Sn5Te6 [C2/m], (131) surface / r2SCAN / workfunction: 4.71 eV
SrCa2Ir [Cmcm] / r2SCAN / average volume per atom: 31.1 A^3/atom